Calculated properties

Crystal & Symmetry & Functional & Remark & Enthalpy of mixing ΔH$_{mix}$ from the C222 end members ZrTaW$_2$Si$_8$ and ZrTaMo$_2$Si$_8$ [meV per atom] \\
\hline
monoclinic ZrTaMoWSi$_8$ & P2, #3 & GGA-PBE & doubtful: it includes the strain energy of another functional's geometry & -0.360 \\